Computed values

- ZrLa$_2$SrO$_6$ [R3]: PBEsol V/N 15.7 A^3/atom